## interstitial O atom in the vicinity of the a-ZrO2/a-Al2O3 interface, located 5.3 Å inside the amorphous ZrO2 layer from interface 1, coordinated by 1 O + 2 Zr at charge +2 and by 3 Zr at charge -2
HSE06 results
remark: one site in one model; not converged with the cell's size; its depth differs with its charge; this method missed its lab check
effective correlation energy U (charge 0): 0.95 eV
effective correlation energy U (charge -1): -1.60 eV

## Hf substituting for Si near the interface of orthorhombic-phase Hf0.5Zr0.5O2(100) on amorphous SiO2, distance to interface 2 = 1.0 Å, in a-SiO2, O coordination number 5
r2SCAN results
remark: one site in one model; involves a charge at which the stack's own anions bond to each other; the same calculation in HSE06 missed its lab check
effective correlation energy U (charge +1): -0.63 eV

## interstitial O atom in the vicinity of the a-Al2O3/a-InGa3Zn2O8 interface, inside the amorphous Al2O3 film, 2.4 Å off interface 1, 0 state bonded to 3 aluminum and 1 oxygen, -2 state bonded to 4 aluminum
TASK results
remark: one site in one model; the same calculation in HSE06 missed its lab check
effective correlation energy U (charge -1): 0.07 eV

## interstitial H near the Al2O3/InP(001) interface, the InP being In-terminated, 1.5 Å into the InP from interface 2, the lower cation-terminated (001) face of InP against Al2O3, bonded to 1 P at charge +1, bonded to 2 In at charge -1
HSE06 results
remark: one site in one model; this method missed its lab check
effective correlation energy U (charge 0): -0.22 eV

## O-vacancy defect near the interface between HfO2 and GaAs(110), in amorphous HfO2, 2.0 Å from interface 1, where the upper (110) face of GaAs meets HfO2, with 3 bonds to Hf
HSE06 results
remark: one site in one model; a lower structure may be missing; this method missed its lab check
effective correlation energy U (charge +1): 0.25 eV

## interstitial O atom in the vicinity of the a-HfO2/a-SiO2 interface, in amorphous HfO2, 2.1 Å from interface 2, coordinated by 1 Hf and 1 Si in charge state 0 and by 2 Hf and 1 Si in charge state -2
HSE06 results
remark: one site in one model; the defect moves or rebonds away from this site; its depth differs with its charge; this method missed its lab check
effective correlation energy U (charge -1): -0.52 eV

## near-interface carbon interstitial in SiO2/4H-SiC(11-20), 0.7 Å into the amorphous SiO2 from interface 2, bonded to 1 C + 1 O at charge +2, bonded to 1 C + 1 O + 1 Si at charge -2
HISS results
remark: one site in one model; the same calculation in HSE06 missed its lab check
effective correlation energy U (charge +1): -1.51 eV
effective correlation energy U (charge 0): 2.89 eV
effective correlation energy U (charge -1): 1.39 eV

## interstitial O near the interface of amorphous HfO2 on amorphous In2O3, 1.1 Å into the amorphous In2O3 from interface 2, bonded to 2 In + 1 O at charge +2, bonded to 1 Hf + 3 In at charge -2
r2SCAN results
remark: one site in one model; includes a wider rearrangement of the stack; the defect moves or rebonds away from this site; not converged with the cell's size; its depth differs with its charge; the same calculation in HSE06 missed its lab check
effective correlation energy U (charge +1): -1.23 eV
effective correlation energy U (charge 0): 1.17 eV

## missing N atom near the interface of a Si3N4 film on Si(001), distance to interface 2 = 2.3 Å, in a-Si3N4, Si coordination number 3
HSE06 results
remark: one site in one model; includes a wider rearrangement of the stack; the carrier is trapped on other atoms nearby; its rebonding leaves an atom further out short of a bond; this method missed its lab check
effective correlation energy U (charge 0): 0.12 eV

## interstitial H near the interface of Si3N4 on GaN(1-100), 3.4 Å into the amorphous Si3N4 from interface 2, bonded to 1 N at charge +1, bonded to 1 Si at charge -1
HSE06 results
remark: one site in one model; the H stays a proton, with its electrons on the stack's own atoms; not converged with the cell's size; this method missed its lab check
effective correlation energy U (charge 0): -1.84 eV

## near-interface oxygen interstitial in Al2O3/4H-SiC(0001), 5.0 Å inside 4H-SiC at interface 2 with Al2O3 (C face, (000-1)), bonds to 1 C plus 2 Si in the +2 charge state and to 3 Si in the -2 charge state
TASK results
remark: one site in one model; involves a charge that breaks a bond of the interface's own; the same calculation in HSE06 missed its lab check
effective correlation energy U (charge 0): 2.18 eV
effective correlation energy U (charge -1): 0.75 eV

## an O vacancy near the interface of SiO2 on relaxed Si0.5Ge0.5(001), 0.0 Å into the amorphous SiO2 from interface 1, at a site bonded to 2 Si
HISS results
remark: one site in one model; the same calculation in HSE06 missed its lab check
effective correlation energy U (charge -1): -2.22 eV

## H interstitial defect in the vicinity of the orthorhombic HfO2(100)/a-Al2O3 interface, site in a-Al2O3 at 3.5 Å from interface no. 1, bound to 1 O in the +1 state and to 2 Al in the -1 state
HSE06 results
remark: one site in one model; its depth differs with its charge; this method missed its lab check
effective correlation energy U (charge 0): -3.31 eV

## interstitial O near the Al2O3/Al0.25Ga0.75N(0001) interface, 0.9 Å into the amorphous Al2O3 from interface 1, the Ga face, (0001), of Al0.25Ga0.75N against Al2O3, bonded to 3 Al at charge +1, bonded to 3 Al at charge -2
HISS results
remark: one site in one model; the defect moves or rebonds away from this site; the same calculation in HSE06 missed its lab check
effective correlation energy U (charge -1): -0.89 eV

## vacant Si site near the boundary between Si2N2O and a Si(001) substrate, 9.0 Å on the Si side of interface 2, site bonded to 4 Si atoms
r2SCAN results
remark: one site in one model; the defect moves or rebonds away from this site; a broken-symmetry spin state; the same calculation in HSE06 missed its lab check
effective correlation energy U (charge -1): 0.29 eV

## interstitial N near the interface of amorphous Al2O3 on amorphous InGaZnO4, 1.1 Å into the amorphous InGaZnO4 from interface 1, bonded to 1 Ga + 2 O at charge +3, bonded to 1 Al + 1 Ga + 1 O + 1 Zn at charge -1
r2SCAN results
remark: one site in one model; a lower electronic state wasn't relaxed; not converged with the cell's size; the same calculation in HSE06 missed its lab check
effective correlation energy U (charge +2): 0.27 eV

## V_Si near the SiO2/Si0.75Ge0.25(110) interface (Si0.75Ge0.25 pseudomorphic to Si), 0.8 Å deep in Si0.75Ge0.25 from interface 1, site coordinated by 1 O and 3 Si
TASK results
remark: one site in one model; includes a wider rearrangement of the stack; a charge may be bound only by the small cell; the same calculation in HSE06 missed its lab check
effective correlation energy U (charge 0): 0.63 eV
effective correlation energy U (charge -1): 0.84 eV

## O vacancy near the interface of amorphous HfO2 on single-layer WSe2, distance to interface 1 = 6.3 Å, in a-HfO2, Hf coordination number 3
HISS results
remark: one site in one model; a nearby site is lower; a lower state of another sort isn't counted; includes a wider rearrangement of the stack; not converged with the cell's size; a lower structure may be missing; the same calculation in HSE06 missed its lab check
effective correlation energy U (charge +1): -0.22 eV

## V_O defect in the interface region of a-La2O3 on a-HfO2, at a depth of 0.5 Å in amorphous La2O3 from interface 1, with 1 Hf and 3 La nearest neighbors
TASK results
remark: one site in one model; a lower structure may be missing; the same calculation in HSE06 missed its lab check
effective correlation energy U (charge +1): 0.37 eV

## interstitial H near the Al2SiO5/GaN(0001) interface, z = 5.0 Å into the a-Al2SiO5 from interface 1, GaN Ga face (0001) against amorphous Al2SiO5, coordination 1 O (q = +1) and 1 Si (q = -1)
HISS results
remark: one site in one model; the H stays a proton, with its electrons on the stack's own atoms; the same calculation in HSE06 missed its lab check
effective correlation energy U (charge 0): -4.50 eV

## substitutional W on the Si site near the Si(001) surface covered with Si4O5N2, at a depth of 1.4 Å in amorphous Si4O5N2 from interface 2, with 1 N and 3 O nearest neighbors
r2SCAN results
remark: one site in one model; includes a wider rearrangement of the stack; its rebonding leaves an atom further out short of a bond; the same calculation in HSE06 missed its lab check
effective correlation energy U (charge 0): 0.04 eV
effective correlation energy U (charge -1): 0.76 eV

## interstitial H near the interface of monoclinic ZrO2(001) on amorphous SiO2, 6.8 Å into the amorphous SiO2 from interface 2, bonded to 1 O at charge +1, bonded to 1 Si at charge -1
HISS results
remark: one site in one model; its depth differs with its charge; the same calculation in HSE06 missed its lab check
effective correlation energy U (charge 0): -1.09 eV

## near-interface V_Ge at SiO2/relaxed Si0.25Ge0.75(001), 4.7 Å deep in Si0.25Ge0.75 from interface 2, site coordinated by 3 Ge and 1 Si
HSE06 results
remark: one site in one model; a nearby site is lower; a lower state of another sort isn't counted; includes a wider rearrangement of the stack; the carrier is trapped on other atoms nearby; not converged with the cell's size; this method missed its lab check
effective correlation energy U (charge 0): 0.54 eV

## arsenic vacancy near the interface between HfO2 and In-terminated InAs(001), 1.9 Å into the InAs from interface 1, the upper cation-terminated (001) face of InAs against HfO2, site bonded to 4 In
r2SCAN results
remark: one site in one model; not converged with the cell's size; the same calculation in HSE06 missed its lab check
effective correlation energy U (charge +2): -0.26 eV
effective correlation energy U (charge +1): 0.76 eV